At the r2SCAN+rVV10 level, C₁₀H₆Cl₄CuI₂N₂ (C2/m, No. 12) shows an average volume per atom of 16 A^3/atom.
According to r2SCAN meta-GGA, TlRuF₅ (C2/c, No. 15) has an average volume per atom of 16 A^3/atom.
At the r2SCAN meta-GGA level, La₅Ge₅Si₂ (C2/m, No. 12) shows an average volume per atom of 25 A^3/atom.
According to r2SCAN meta-GGA, La10ZnSi5 (Fmm2) has an average volume per atom of 28 A^3/atom.
At the r2SCAN meta-GGA level, Mg₂Ir₅B₂As (P4/mbm, No. 127) shows an average volume per atom of 13 A^3/atom.
At the r2SCAN+U level, Ba₃MnSb₂O₉ (P-3m1, No. 164) shows an average volume per atom of 14 A^3/atom.
According to r2SCAN+rVV10, HfSnSe₃ (Pnma, No. 62) has an average volume per atom of 27 A^3/atom.
According to r2SCAN meta-GGA, Ti12Nb6Ir (R-3) has an average volume per atom of 18 A^3/atom.
According to r2SCAN+U, Hg₂VF₈ (C2/m, No. 12) has an average volume per atom of 14 A^3/atom.
According to r2SCAN meta-GGA, La₂Au₆Si₃ (P-62m, No. 189) has an average volume per atom of 21 A^3/atom.
According to r2SCAN meta-GGA, Ti5RhPd4 (P4/mmm) has an average volume per atom of 15 A^3/atom.
At the r2SCAN+rVV10 level, Ba₂ScGaS₅ (Cmc2₁, No. 36) shows an average volume per atom of 25 A^3/atom.